First-principles data

| formula | space group | theory | result |
|---|---|---|---|
| monoclinic Pb3RbCl7 | C2/m, No. 12 | r2SCAN+rVV10 | energy separation ΔE to the next valence band 0.04 eV |
| Cs2RbNbTe4 | I-42m | r2SCAN+rVV10 shifted to the HSE06 gap | real part of the refractive index at 589 nm with the electric field perpendicular to c 2.87; nc(589 nm) 2.91 |
| tetragonal Cu3PdSr2As4 | P-4m2, No. 115 | r2SCAN | single-crystal elastic constant C11 123 GPa; single-crystal elastic constant C12 60.4 GPa; single-crystal elastic constant C13 68.5 GPa; single-crystal elastic constant C33 130 GPa; single-crystal elastic constant C44 45.1 GPa; single-crystal elastic constant C66 28.1 GPa |
| hexagonal BaInBO3F2 | P63/m, No. 176 | r2SCAN | E_form -2.9 eV atom⁻¹ |
| cubic Ag2Pd3S | P4132, No. 213 | r2SCAN | intensity reflection coefficient at 450 nm 41 %; intensity reflection coefficient at 550 nm 43 %; intensity reflection coefficient at 633 nm 41 %; intensity reflection coefficient at 650 nm 41 % |
| tetragonal Fe3TaTi2 | P4/mmm, No. 123 | r2SCAN | small-sphere absorption in water over the 400–700 nm range 9.3 μm²/μm³; small-sphere absorption in water over the 700–1350 nm range 4.2 μm²/μm³ |
| tetragonal AlPt2HfSr | I-4m2, No. 119 | r2SCAN | E_form -1.0 eV atom⁻¹ |
| orthorhombic SnIn3La8 | Pmmn, No. 59 | r2SCAN | total spin magnetic moment with spin-orbit coupling 4.60 μB per formula unit |